Simulation summary

An O atom (bonded to 1 In, 1 Ga and 2 Zn; 3.86 Å from the defect) at interstitial H (charge -1; as H on metal; nearest metals Ga at 1.6 Å, Ga at 2.0 Å, In at 2.6 Å, Zn at 3.5 Å and Zn at 3.5 Å) in a-InGaZnO4 (cooling rate 270 K/ps) was studied in HSE06 on r2SCAN geometries (remark: such values missed their lab check; a learned potential made the glass; usually not the lowest form at this charge), where its quadrupole coupling C_Q of ¹⁷O equals 2.52 MHz.
Within HSE06-D3(BJ)//r2SCAN+rVV10, the reaction In(CH3)3(g) + H* → In(CH3)2* + CH4(g) (exchange with a surface group; the molecule's C atom bonds to the surface group's H atom, and the rest of the molecule stays on the surface) at a surface P atom on H-covered InP(001)-2×2 (one H on each dimer, 1.39 nm² cell) (remark: not checked against measurements) is found to have an adsorption energy before reaction (negative if bound) of -1.16 eV, a reaction energy (from the separated reactants to the separated products) of -1.84 eV and a reaction energy (from the separated reactants to the adsorbed products, before desorption) of -1.43 eV.
Within ωB97M-V without VV10//ωB97X-D3(BJ), gaseous InMe(NMe2)2 (name: bis(dimethylamido)(methyl)indium) (remark: not checked against measurements) is found to have a mean static electronic polarizability of 18.2 Å³.
The reaction Si-N + HCl → Si-Cl + H-N of one molecule with one Si-N bond in amorphous SiCN:H with a hydrogen content of 39 at.% (simulation cell Si36N22C28H54) (one scissile bond of 1.77 Å, selected for a low-energy TS, Si under attack linked to 2 N and 2 C, leaving-group N linked to 1 H and 2 Si at 116° and 118° to the scissile bond) was studied in r2SCAN+rVV10 (remark: this method missed its lab check on reaction energies; the glass is a bond-switching model; the molecule falls apart with no barrier; the attacked bond doesn't fully break), where its free energy of reaction (each gas at 1 bar, 25 °C) equals -0.27 eV, its free energy of reaction (each gas at 1 bar, 400 °C) equals 0.31 eV and its free energy of reaction (each gas at 1 bar, 900 °C) equals 1.08 eV.
Within scalar-relativistic r2SCAN, a pair of neutral Sr atoms in vacuum (lowest-energy electronic solution found) is found to have an energy of the next electron configuration found above the lowest (1.8 Å apart) of 0.19 eV, an energy of the next electron configuration found above the lowest (2 Å apart) of 0.49 eV, an energy of the next electron configuration found above the lowest (2.2 Å apart) of 0.62 eV, an energy of the next electron configuration found above the lowest (2.4 Å apart) of 0.53 eV, an energy of the next electron configuration found above the lowest (2.6 Å apart) of 0.40 eV and an energy of the next electron configuration found above the lowest (2.8 Å apart) of 0.16 eV.
Within DFT-HSE06, a vacancy on the germanium sublattice in zinc-blende Si0.5Ge0.5 (F-43m, no. 216) (an ordered alloy, charge -2, spin 1, about D2d symmetry, nucleus: Ge with 4 Si at 2.40 to 2.43 Å, 2.43 Å from the atom with the most spin, mean of 8 alike) (remark: a lower, rearranged state exists; the state is in doubt; the isotropic part lacks core polarization) is found to have a principal ⁷³Ge hyperfine value (smallest in size) of -0.95 MHz, a principal ⁷³Ge hyperfine value (middle in size) of -1.10 MHz and a principal ⁷³Ge hyperfine value (largest in size) of -2.60 MHz.
FeF2⁻(g) → FeF(g) + F⁻(g) was studied in ωB97M-V//ωB97X-D3(BJ) (remark: not checked against measurements; a ground state's spin is unsure), where its dissociation energy at 0 K equals 3.97 eV.
Within PBEsol ΔSCF on r2SCAN geometries, a silicon atom occupying a nitrogen lattice site in gallium mononitride (GaN) (charge -1, atom: Si with 4 Ga at 2.19 to 2.20 Å, part of the defect) (remark: such values missed their lab check; the frozen core may make Si's shifts 10 to 20% too large) is found to have a core-level Si 2p binding-energy shift (relative to Si on Ga's site at charge +1) of -5.24 eV.
gaseous [GaCl2(NH2)]2 was studied in PBE0-D3(BJ), where its dipole moment equals 0.00 D, its HOMO energy equals -9.00 eV, its theoretical HOMO-LUMO gap equals 7.66 eV, its zero-point energy equals 161.8 kJ/mol, its standard entropy at 298 K equals 461 J/(mol K) and its harmonic wavenumber of the strongest infrared band equals 898 cm-1.
The reaction HfCp(NMe2)3 → Hf(C5H5)(NMe2)2* + NMe2* (HfCp(NMe2)3 = (cyclopentadienyl)tris(dimethylamido)hafnium) at a full inhibitor layer of CF3COOH (bound by CF3COOH → C2O2F3* + ½ H2; 6.1 per nm²), less one molecule per cell, on Cu(111) (clean surface) (in-plane cell area 1.48 nm², pressure of the gas 10 Pa) was studied in transition-state theory on rev-vdW-DF2//r2SCAN+rVV10 (remark: not checked against measurements; a surface atom is drawn up, over an unknown barrier; from a constrained structure, not a true saddle; the adsorbed precursor is ionized, so this holds only at about one per cell; the inhibitors move aside, over an unknown barrier; with estimated vibrations), where its log10 of the rate constant of the reaction from the adsorbed state in s⁻¹ (250 °C) equals -6.8.
A free-standing 0.75 nm diameter [111] nanowire of Al (Fm-3m) (19 atoms per repeat, 300 K, current along the wire) was studied in DFT-r2SCAN (remark: not checked against measurements), where its ballistic conductance (Fermi level shifted by -0.2 eV) equals 2.59 G₀, its ballistic conductance (Fermi level shifted by -0.1 eV) equals 2.92 G₀, its ballistic conductance (Fermi level shifted by +0.1 eV) equals 4.65 G₀ and its ballistic conductance (Fermi level shifted by +0.2 eV) equals 3.35 G₀.
Within PBEsol on rescaled r2SCAN geometries, an isolated 0.48 nm thick (111) slab of cubic elemental tantalum (Ta) (Im-3m, no. 229) (5 monolayers) (remark: functionals differ widely on its moments) is found to have a largest atomic magnetic moment of 0.00 μB.